Within HISS, Ag1 H1 Se1 (Aem2) is found to have a calculated bandgap energy of 2.05 eV.
K2 Pt1 Se2 (Immm) (under +0.75% shear between [100] and [010]) was studied in r2SCAN, where its calculated bandgap energy equals 1.20 eV.
Within HSE06, Au1 Cu5 Sn2 (I4/mmm) is found to have a calculated bandgap energy of 0.00 eV.
Li2 N2 Si1 (I4/mmm) was studied in GW (G0W0@PBE), where its calculated bandgap energy equals 2.22 eV.
Ruddlesden-Popper Ba2ZrO4 (I4/mmm) was studied in evGW@r2SCAN, where its calculated bandgap energy equals 5.28 eV.
SiSn (Imm2) (-4.5% uniaxial strain along [001]) was studied in HSE06, where its calculated bandgap energy equals 0.20 eV.
Within RS-DDH, Ga2 Nb1 O8 Ta1 (Cm) is found to have a calculated bandgap energy of 5.97 eV.
Within HSE06, Br1 Cl3 N4 Th4 (I4mm) is found to have a calculated bandgap energy of 3.65 eV.
Within HSE06, In2 N3 Sc1 (P-3m1) (biaxial ε_∥ = -1%, (0001) plane) is found to have a calculated bandgap energy of 2.27 eV.
N4 Si2 Sr1 Zn1 (I-4) was studied in HSE12s, where its calculated bandgap energy equals 3.35 eV.
Al1 Ba3 O5 (I4/mcm) was studied in HISS, where its calculated bandgap energy equals 0.00 eV.
Ag7 Sn1 (Fm-3m) ((111)-plane biaxial strain: +1.5%, cell clamped out of plane) was studied in r2SCAN, where its calculated bandgap energy equals 0.00 eV.
ordered Sc₀.₆₂₅Al₀.₃₇₅N (P4mm) was studied in HSE06, where its calculated bandgap energy equals 1.27 eV.
PdGeS4 (P2/m) was studied in HSE06, where its calculated bandgap energy equals 1.01 eV.
ordered SiTe₁.₅S₀.₅ (Cm) was studied in HSE06+D3 (remark: doubtful: it relaxed to a cell whose proportions differ from the given one's by over 8%), where its calculated bandgap energy equals 1.69 eV.
Within HSE06, CsSrScI6 (P312) is found to have a calculated bandgap energy of 3.83 eV.
Within HSE06+D3, As1 Ca2 P1 S6 (R3) is found to have a calculated bandgap energy of 3.47 eV.
ZrIrAuAl (F-43m) was studied in PBEsol, where its calculated bandgap energy equals 0.00 eV.
Hg1 Pb2 Sn2 Te5 (Cm) was studied in r2SCANh, where its calculated bandgap energy equals 0.74 eV.
Within rVV10, ThOHI (R-3m) is found to have a calculated bandgap energy of 2.51 eV.
TiZrSnSe6 (R3) was studied in PBEsol, where its calculated bandgap energy equals 0.00 eV.
Mo2 N4 Ru2 Ti1 V3 (C2) was studied in LDA, where its calculated bandgap energy equals 0.00 eV.
Within TASK, Al5 As3 P1 Sb1 (R3m) is found to have a calculated bandgap energy of 1.21 eV.
Br6 Cd1 In1 Tl1 (P312) was studied in DD-r2SCANH, where its calculated bandgap energy equals 4.66 eV.
Al1 Ga2 N1 P2 (I-4m2) (-1.5% [001] uniaxial strain) was studied in PBEsol, where its calculated bandgap energy equals 0.73 eV.
Within optB86b-vdW, NiAs-type ScTe (+3% [11-20] uniaxial strain) is found to have a calculated bandgap energy of 0.00 eV.
When Mg2GeO4 (spinel, Fd-3m) is measured, the optical gap is 5.1 eV (film, spectroscopic ellipsometry). Within GW (G0W0@HSE06), γ-Mg₂GeO₄ (+3% axial strain along [001] at fixed cross-section) is found to have a calculated bandgap energy of 6.40 eV.
Ag1 W5 (Cmmm) (biaxial ε_∥ = -1%, (001) plane) was studied in HSE06, where its calculated bandgap energy equals 0.00 eV.
Within HSE06, Ge4 S3 Se3 Te2 (P3m1) is found to have a calculated bandgap energy of 0.00 eV.
Within HSE06, Ge1 La2 Pd3 (R-3m) is found to have a calculated bandgap energy of 0.00 eV.
MgZn4Se4Te (Imm2) was studied in rVV10, where its calculated bandgap energy equals 0.96 eV.
CsCaCl3 (P4/mbm) was studied in HSE06, where its calculated bandgap energy equals 6.93 eV.